Simulation summary

A sheet of Mg2SeI2 in P-3m1 (1 layer) was studied in HISS+SOC, where its ionisation energy equals 6.71 eV.
Within B1WC, the $\mathrm{Bi_{Cd}}$ defect (site 1 of 2) in orthorhombic ordered Mg$_{0.25}$Cd$_{0.75}$Te in Amm2 (with 8.33% bismuth) is found to have a calculated largest energy gap near the Fermi level of 0.955 eV, a calculated energy gap between occupied and unoccupied states of 0.493 eV, a total magnetic moment per cell of 0.997 Bohr magnetons and a largest single-site spin moment (m$_{max}$) of 0.302 Bohr magnetons.
The $\mathrm{W_{Si}}$ defect in orthorhombic dimagnesium silicate in Cmc2$_{1}$ (substituted fraction x = 1/10) was studied in mBEEF (remark: doubtful: the run may have ended in a false, metastable or unconverged electronic or spin state), where its calculated largest energy gap near the Fermi level equals 2.149 eV and its calculated energy gap between occupied and unoccupied states equals 0.717 eV. Experimentally, undoped Mg2SiO4 (forsterite, Pnma) has an optical gap of 7.5 eV (single crystal, onset of absorption, possibly excitonic, band gap may be higher, optical transmission).
Within DFT (LDA), a monoclinic Ta$_{2}$W$_{2}$C$_{3}$Si(010) slab in C2/m (7.7 Å thick) (remark: doubtful: it includes the strain energy of another functional's geometry) is found to have a surface energy per unit area of 2.85 J m-2.